With RPBE//rev-vdW-DF2, we obtain for F atom adsorbed on Ru(0001) at an O precoverage of 13.8 nm⁻² (A = 1.02 nm²) (remark: the same calculation in rev-vdW-DF2 missed its lab check on clean surfaces) an energy of adsorption (negative = exothermic) of -2.10 eV and an adsorption energy relative to that on the clean surface (positive = destabilized) of 1.64 eV. Calculations on Mo(PhMe)2 adsorbed on Mo(110) precovered with 9.1 CO per nm² (A = 1.75 nm²) with RPBE//rev-vdW-DF2 (remark: the same calculation in rev-vdW-DF2 missed its lab check on clean surfaces) yield an energy of adsorption (negative = exothermic) of 1.33 eV and an adsorption energy relative to that on the clean surface (positive = destabilized) of 1.29 eV.